DFT results

ωB97M(2)//PBE0-D3(BJ) run on gas-phase reaction As(NMe2)3 + H2O → As(NMe2)2(OH) + HNMe2 (remark: not checked against measurements; the barrier from the reactants' complex may be much higher) finished: one-step activation enthalpy at 298 K relative to the separated reactants = 72.9 kJ/mol
scalar-relativistic PBE0 run on an isolated pair of neutral Kr and Xe atoms, lowest electronic state found, classical scattering by the repulsive part of the potential, by centre-of-mass energy (remark: the same calculation in r2SCAN missed its lab check on noble gases' repulsion below 80 eV) finished: diffusion cross section at 100 eV = 6.02 Å², diffusion cross section at 300 eV = 3.53 Å², diffusion cross section at 1000 eV = 1.86 Å², diffusion cross section at 3000 eV = 0.972 Å²
DFT-HSE06 run on 3C-SiC [F-43m], Y on Si's site, charge -1 (remark: from a small supercell, whose images affect the defect strongly) finished: nearest-neighbor Y–C distance (4 C atoms) = 2.19 angstrom, radial force constant k_r between Y and each of its 4 nearest C neighbours = 13.1 eV/Å²
r2SCAN ΔSCF run on m-zirconium dioxide, vacant oxygen site, charge +2, on the O site with 3 Zr at 2.05 to 2.16 Å, atom: O with 4 Zr at 2.10 to 2.39 Å, 2.2 Å from the defect (remark: such values missed their lab check) finished: O 1s core-level shift relative to the same site in the perfect crystal = 0.77 eV, O 1s core-level binding energy shift relative to the average over O sites in the perfect crystal = 1.00 eV, O 1s BE shift due to initial-state effects, relative to the same lattice site in the pristine bulk = 0.82 eV, core-hole screening component of the oxygen 1s XPS chemical shift vs. the same crystallographic site in the defect-free crystal = -0.05 eV